Calculated properties

the aqueous cleavage of the Ge-N bond of GeF3-NHGe(OH)3 (a cluster model of the oxidised surface of a nitride of Ge) by F⁻, 3 further explicit waters, etchant at 1 mol/L, associative path; r²SCAN-D4/SMD//B3LYP-D4 (remark: this method missed its lab check); free energy of the Ge–F bond-forming transition state TS1 relative to the isolated reactants at 25 °C 8.4 kJ mol⁻¹; ΔG(INT1, adduct) at 25 °C relative to separated reactants -58.8 kJ mol⁻¹; free energy of the second transition state (formation of the Ge–O bond) relative to the isolated reactants at 25 °C -41.6 kJ mol⁻¹; Gibbs energy ΔG of the 2nd intermediate (addition complex) relative to the infinitely separated reactants at 25 °C -61.1 kJ mol⁻¹; relative free energy of TS3 (3 H transfers, 25 °C, isolated reactants = 0) -50.6 kJ mol⁻¹; free energy of adduct intermediate IM3 with respect to the isolated reactants at 25 °C -110.0 kJ mol⁻¹
CH2NH on Al-terminated D0₂₃-ZrAl3(110); r²SCAN+rVV10//rev-vdW-DF2 (remark: the same calculation in rev-vdW-DF2 missed its lab check); chemisorption or physisorption energy (negative if bound) -1.92 eV; formation energy relative to CH4(g), NH3(g) and H2(g) 0.77 eV
GaN (P63mc) with Hg on 6.25% of the Ga sites (2.7×10²¹ cm⁻³), periodic array of neutral dopants, at the undoped r2SCAN lattice, no spin-orbit coupling; LAK on r²SCAN geometries (remark: not checked against measurements); spin magnetic moment per dopant atom 1 μB; local magnetization on Hg 0.10 μB; contribution of Hg's neighbours to the magnetic moment 0.68 μB
amorphous Al2O3 with fluorine, reconstructed, recoil ejection of AlF from the surface, Al at z_top − 2.74 Å (z_top = highest atom), AlF kicked as one unit along the outward normal with its shared ligands, bonded to the surface via 3 Al-O and 1 F-Al, A = 1.11 nm², T = 0 K, 20.1 eV recoil, single trajectory, fragment = kicked atoms + ligands that went with them − any that came off; r²SCAN molecular dynamics (remark: a learned potential made the glass); kinetic energy associated with the fragment's normal velocity at 57.46 fs 3.43 eV; kinetic energy associated with the fragment's normal velocity at 72.03 fs 1.49 eV; kinetic energy associated with the fragment's normal velocity at 97.56 fs 1.39 eV; kinetic energy associated with the fragment's normal velocity at 132.38 fs 0.28 eV